Within revTPSS, rhombohedral SrMgOS in R3m is found to have a direction-averaged hole mass m<sub>h</sub> (harmonic mean) of 0.627 m₀.

tetragonal B<sub>2</sub>NAs in P-4m2 (+1% (110) biaxial strain, out-of-plane dimension fixed) was studied in DFT-PBEsol, where its frequency of the lowest Γ-point optical mode (negative values denote imaginary frequencies) equals 306.2 cm⁻¹.

tetragonal NiFeSe<sub>2</sub> in P-4m2 was studied in DFT (LDA) (remark: not the ground state), where its net magnetic moment μ equals 0.19 Bohr magnetons per atom.

hexagonal Ga<sub>2</sub>SbCl in P-6m2 was studied in r2SCAN+rVV10 (remark: doubtful: it includes the strain energy of another functional's geometry), where its formation energy per atom equals -0.22 eV/atom.